Simulation summary

We ran r2SCAN on a Zn atom (bonded to 5 O; to 4 O without the defect; 3.82 Å from the defect) at interstitial H (charge -1; as H on metal; nearest metals Zn at 1.8 Å, In at 1.8 Å, In at 2.6 Å, In at 3.2 Å and Ga at 3.3 Å) in amorphous InGaZnO4 (remark: such values missed their lab check; a learned potential made the glass; usually not the lowest form at this charge; includes a lasting rearrangement of the glass) and found that its quadrupole coupling C_Q of ⁶⁷Zn is -22.8 MHz and its field-gradient asymmetry η is 0.53.
When the etch step (*O)2Si(CH3)2 + HF(g) → (*O)SiF(CH3)2 + *OH (HF breaking the Si-O back bond) on amorphous SiO2 slab with 4.1 Si-bound CH3 groups per nm² of surface (Si site, starting coordination 2 O (1.64, 1.65 Å) + 2 C (1.84, 1.85 Å), rupture of the 1.65 Å bond, lateral cell area 1.45 nm²) is calculated with HSE06-D3(BJ)//r²SCAN+rVV10 with a ωB97M-V cluster correction (remark: not checked against measurements; may include the release of crowding strain; one patch of a glass that a learned potential made; one site of one small amorphous model), the reaction energy (from the separated reactants to the product) is -0.26 eV.
We ran r²SCAN on r²SCAN+rVV10 geometries on an I atom (bonded to Hf of the surface; accepting an H bond from O) of reacted HfI4 (split into HfI3 (on Hf and O) and I (on Hf)) on hydroxylated monoclinic HfO2(-111), with 2.3 terminal OH and 2.3 bridging OH per nm² (coverage 0.76 per nm²) (remark: other products may be lower) and found that its Bader charge of I (ground state) is -0.59 e, its Bader charge of I (with the core hole, counting its charge) is 0.11 e and its adsorbate's gain of Bader electrons with the core hole (which overstates the charge transfer) is 0.24.
When a C atom (in C6H18N3Si; bonded to 3 H and N; one of 6 alike) of reacted SiH(NMe2)3 (split into C6H18N3Si (on O) and H (on Ru)) on O(2×2)/Ru(0001) surface with hcp-site O at 1/4 ML coverage (adsorbate coverage of 0.99 per nm²) is calculated with r²SCAN ΔSCF on r²SCAN+rVV10 geometries (remark: not checked against measurements; other products may be lower), the initial-state part of the C 1s shift (relative to C bonded to 3 H and N in gaseous SiH(NMe2)3, after adding the adsorbate-free surface's work function) is 1.70 eV.
We ran r²SCAN+rVV10 on the reaction Ru(C6H6)(chd) → C12H13Ru* + H* (by C-H scission; Ru(C6H6)(chd) = (benzene)(1,3-cyclohexadiene)ruthenium) on bare Mo(110) (1.12 nm² cell) and found that its Bader charge of the reacting Mo atom at the transition state is 0.46 e, its Bader charge of the reacting C atom at the transition state is -0.38 e and its Bader charge of the reacting H atom at the transition state is -0.21 e.
When a Ga atom (bonded to 4 O at 1.84 to 1.91 Å) in amorphous In-Ga-Zn oxide (In:Ga:Zn = 2:1:1) (defect-free, quenched sample 4) is calculated with r²SCAN with semicore states (remark: such values missed their lab check; a learned potential made the glass), the quadrupole coupling C_Q of ⁷¹Ga is 13.5 MHz.
When an Er(Si) center in diamond cubic elemental silicon (relaxed off-site Er configuration, -1 charge state) is calculated with r2SCAN, the distance from Er to Si (the 3 nearest Si among the neighbors of Er and of its starting site) is 2.77 Å and the distance from Er to Si (the 4th nearest Si among the neighbors of Er and of its starting site) is 2.87 Å.
We ran r²SCAN + T-matrix and Boltzmann transport on a Ni(Al) center in α-aluminum(III) oxide (space group R-3c) (defect charge +1, concentration 1e20 cm⁻³, carrier-phonon scattering not included) (remark: this method missed its lab check on dopants that give free carriers; the defect's scattering is probably a little low) and found that its lattice thermal conductivity at 300 K (perpendicular to c) is 35.5 W/(m K) and its lattice thermal conductivity at 300 K (along c) is 36.9 W/(m K).
We ran scalar-relativistic Hartree-Fock on the beryllium–sodium neutral-atom pair in isolation (head-on approach along the lowest potential curve found, at the stated c.m. energy) (remark: not checked against measurements) and found that its distance of closest approach (at 1000 eV) is 0.2092 Å and its distance of closest approach (at 3000 eV) is 0.1114 Å.